Calculated properties

[HSE06 on r2SCAN geometries] amorphous 1:4:1 indium-gallium-zinc oxide, O atom (neighbours Ga at 1.90 Å (which has 4 O), Ga at 1.92 Å (4 O), In at 2.08 Å (4 O); 2.44 Å from the defect) at an O vacancy (charge 0; the missing O was bonded to 3 Ga; nearest metals Ga at 1.4 Å, Ga at 1.7 Å, Ga at 2.0 Å, Ga at 3.3 Å and Ga at 3.7 Å) (remark: such values missed their lab check; a learned potential made the glass; includes a lasting rearrangement of the glass): quadrupole coupling C_Q of ¹⁷O = 6.63 MHz, field-gradient asymmetry η = 0.35
[HSE06 on r2SCAN geometries] amorphous ternary oxide containing indium and gallium in a mole ratio of 3 to 1, O atom (bonded to 4 In at 2.17 to 2.53 Å), defect-free, quenched sample 6 (remark: such values missed their lab check; a learned potential made the glass): quadrupole coupling C_Q of ¹⁷O = 3.53 MHz
[r²SCAN] amorphous ternary oxide containing indium and zinc in a mole ratio of 2 to 1, O atom (neighbours In at 2.05 Å (which has 5 O), Zn at 2.05 Å (4 O), In at 2.08 Å (5 O); 2.72 Å from the defect) at an O vacancy with one H 3.7 Å away (charge -1; as H on metal; the missing O was bonded to 1 In and 2 Zn; the metals nearest to the vacant site are Zn at 1.7 Å, In at 1.8 Å, Zn at 1.8 Å, Zn at 3.0 Å and In at 3.4 Å) (remark: such values missed their lab check; a learned potential made the glass; it may ionize in a larger cell; metals trap two of the electrons, and in HSE06 such forms are almost never as stable as charge +1): quadrupole coupling C_Q of ¹⁷O = -4.66 MHz, field-gradient asymmetry η = 0.40
[HSE06 on r2SCAN geometries] amorphous ternary oxide containing indium and gallium in a mole ratio of 2 to 1, O atom (bonded to 2 In and 1 Ga; 3.20 Å from the defect) at interstitial H (charge -1; as a hydroxyl; nearest metals In at 2.6 Å, In at 2.6 Å, In at 2.8 Å, In at 2.9 Å and In at 3.3 Å) (remark: such values missed their lab check; a learned potential made the glass; metals trap two of the electrons, and in HSE06 such forms are almost never as stable as charge +1): quadrupole coupling C_Q of ¹⁷O = 6.10 MHz
[LAK on r2SCAN geometries] amorphous 4:2:3 indium-gallium-zinc oxide, O atom (bonded to 4 Zn; 3.64 Å from the defect) at an O vacancy holding one H (charge -1; as H on metal; the missing O was bonded to 1 In, 1 Ga and 2 Zn; nearest metals Ga at 1.7 Å, Zn at 1.9 Å, Zn at 1.9 Å, In at 2.6 Å and Ga at 3.2 Å) (remark: such values missed their lab check; a learned potential made the glass; metals trap two of the electrons, and in HSE06 such forms are almost never as stable as charge +1): quadrupole coupling C_Q of ¹⁷O = -1.22 MHz
[LAK on r2SCAN geometries] amorphous Ga-Zn oxide (Ga:Zn = 1:2), O atom (bonded to 2 Ga and 2 Zn; 2.79 Å from the defect) at an O vacancy holding one H (charge +1; as H on metal; the missing O was bonded to 1 Ga and 2 Zn; nearest metals Ga at 1.7 Å, Zn at 2.0 Å, Zn at 2.1 Å, Ga at 3.0 Å and Zn at 3.4 Å) (remark: such values missed their lab check; a learned potential made the glass): quadrupole coupling C_Q of ¹⁷O = 2.35 MHz
[HSE06 on r2SCAN geometries] amorphous ternary oxide containing gallium and zinc in a mole ratio of 1 to 5, O atom (bonded to 4 Zn at 1.87 to 2.16 Å), defect-free, quenched sample 5 (remark: such values missed their lab check; a learned potential made the glass): quadrupole coupling C_Q of ¹⁷O = 2.61 MHz
[LAK on r2SCAN geometries] amorphous ternary oxide containing indium and zinc in a mole ratio of 1 to 1, O atom (bonded to 3 In and 1 Zn; 3.11 Å from the defect) at interstitial H (charge -1; as H on metal; nearest metals In at 1.9 Å, In at 2.0 Å, In at 2.6 Å, In at 3.2 Å and In at 3.5 Å) (remark: such values missed their lab check; a learned potential made the glass; usually not the lowest form at this charge): quadrupole coupling C_Q of ¹⁷O = -2.73 MHz
[LAK on r2SCAN geometries] amorphous InGaZnO4 cooled from the melt at 3 K/ps, O atom (bonded to 1 In and 3 Zn; 2.54 Å from the defect) at an O vacancy holding two H (charge +2; as one H on metal and a hydroxyl; the missing O was bonded to 2 In and 2 Zn; nearest metals In at 2.1 Å, In at 2.1 Å, Zn at 2.2 Å, Zn at 2.5 Å and Ga at 3.4 Å) (remark: such values missed their lab check; a learned potential made the glass): quadrupole coupling C_Q of ¹⁷O = 2.73 MHz
[LAK on r2SCAN geometries] amorphous 3:1:1 indium-gallium-zinc oxide, O atom (bonded to 2 In, 1 Ga and 1 Zn; 3.17 Å from the defect) at an O vacancy (charge 0; the missing O was bonded to 4 In; nearest metals In at 1.8 Å, In at 1.9 Å, In at 2.3 Å, In at 2.8 Å and Zn at 3.8 Å) (remark: such values missed their lab check; a learned potential made the glass; the structure isn't a minimum in HSE06; includes a lasting rearrangement of the glass): quadrupole coupling C_Q of ¹⁷O = 1.33 MHz
[HSE06 on r2SCAN geometries] amorphous ternary oxide containing gallium and zinc in a mole ratio of 2 to 1, O atom (bonded to 2 Ga and 1 Zn at 1.83 to 2.02 Å), defect-free, quenched sample 4 (remark: such values missed their lab check; a learned potential made the glass): quadrupole coupling C_Q of ¹⁷O = 5.45 MHz
[LAK on r2SCAN geometries] amorphous form of Ga2O3, O atom (bonded to 3 Ga; 3.19 Å from the defect) at an O vacancy holding one H (charge +1; as H on metal; the missing O was bonded to 3 Ga; nearest metals Ga at 1.8 Å, Ga at 2.2 Å, Ga at 2.3 Å, Ga at 3.1 Å and Ga at 3.6 Å) (remark: such values missed their lab check; a learned potential made the glass): quadrupole coupling C_Q of ¹⁷O = 3.67 MHz
[LAK on r2SCAN geometries] amorphous Ga-Zn oxide (Ga:Zn = 1:1), O atom (bonded to 2 Ga and 1 Zn; 3.54 Å from the defect) at interstitial H (charge +1; as a hydroxyl; nearest metals Ga at 2.4 Å, Ga at 2.5 Å, Ga at 2.6 Å, Zn at 2.9 Å and Zn at 3.1 Å) (remark: such values missed their lab check; a learned potential made the glass; includes a lasting rearrangement of the glass): quadrupole coupling C_Q of ¹⁷O = 4.81 MHz
[HSE06 on r2SCAN geometries] amorphous 4:1:1 indium-gallium-zinc oxide, O atom (bonded to 1 In, 1 Ga and 1 Zn; 3.55 Å from the defect) at interstitial H (charge -1; as a hydroxyl; nearest metals In at 2.6 Å, In at 2.7 Å, In at 2.7 Å, In at 2.7 Å and In at 2.7 Å) (remark: such values missed their lab check; a learned potential made the glass; the structure isn't a minimum in HSE06; it may ionize in a larger cell; metals trap two of the electrons, and in HSE06 such forms are almost never as stable as charge +1): quadrupole coupling C_Q of ¹⁷O = 4.31 MHz
[HSE06 on r2SCAN geometries] amorphous 1:2:1 indium-gallium-zinc oxide, O atom (bonded to 2 Ga and 1 Zn; 3.80 Å from the defect) at an O vacancy (charge +2; the missing O was bonded to 2 Ga and 1 Zn; nearest metals Ga at 1.9 Å, Zn at 2.3 Å, Ga at 2.6 Å, Zn at 3.2 Å and Zn at 3.2 Å) (remark: such values missed their lab check; a learned potential made the glass): quadrupole coupling C_Q of ¹⁷O = 4.76 MHz
[LAK on r2SCAN geometries] amorphous ternary oxide containing indium and gallium in a mole ratio of 1 to 5, O atom (bonded to 2 Ga; 3.18 Å from the defect) at an O vacancy (charge 0; the missing O was bonded to 1 In and 2 Ga; nearest metals Ga at 1.3 Å, Ga at 1.8 Å, In at 2.4 Å, Ga at 3.3 Å and Ga at 3.6 Å) (remark: such values missed their lab check; a learned potential made the glass): quadrupole coupling C_Q of ¹⁷O = -4.97 MHz